DFT results

Q: What does r2SCAN+rVV10 give for PdV2Se2S4 (C2/m)?
A: The E_form is -0.7 eV/atom.

Q: What does DFT-r2SCAN give for Hf4CuInC2 (P-6m2)?
A: The E_form is -0.6 eV/atom.

Task: estimate the DFT-r2SCAN result for K2CeTe3O12 (R-3m).
Answer: E_form -1.7 eV/atom

Q: What does r2SCAN+U give for LiPuF6 (R-3)?
A: The E_form is -3.3 eV/atom.